Computed values

monoclinic Sr3AlN3 in P21/c; r2SCAN+rVV10; modulus of elasticity in shear: 42 GPa; modulus of elasticity: 108 GPa
SrRu8O20 in P-421m; r2SCAN; modulus of elasticity in shear: 46 GPa; modulus of elasticity: 122 GPa
monoclinic Rb3W2O8 in P2/c; r2SCAN; modulus of elasticity in shear: 10 GPa; modulus of elasticity: 26 GPa
monoclinic LiBiW2O8 in P2/c; r2SCAN; modulus of elasticity in shear: 36 GPa; modulus of elasticity: 95 GPa
monoclinic Rb4Sn2Te7 in C2; r2SCAN+rVV10; modulus of elasticity in shear: 5 GPa; modulus of elasticity: 12 GPa
Cs2Ta3W3Te4S8 in Pmm2; r2SCAN; modulus of elasticity in shear: 20 GPa; modulus of elasticity: 51 GPa
hexagonal YPt2Al in P63/mmc; r2SCAN; modulus of elasticity in shear: 49 GPa; modulus of elasticity: 132 GPa
orthorhombic MgRhIr2O8 in Immm; r2SCAN; modulus of elasticity in shear: 95 GPa; modulus of elasticity: 250 GPa
orthorhombic GaAlSb2 in Pmn21; r2SCAN+rVV10; modulus of elasticity in shear: 34 GPa; modulus of elasticity: 84 GPa
triclinic Cs9K3Mn2W4O24 in P1; r2SCAN+U; modulus of elasticity in shear: 8 GPa; modulus of elasticity: 22 GPa
triclinic Ag14Sb12O37 in P1; r2SCAN; modulus of elasticity in shear: 37 GPa; modulus of elasticity: 98 GPa
Sr2NiO4 in Pbam; r2SCAN; modulus of elasticity in shear: 57 GPa; modulus of elasticity: 144 GPa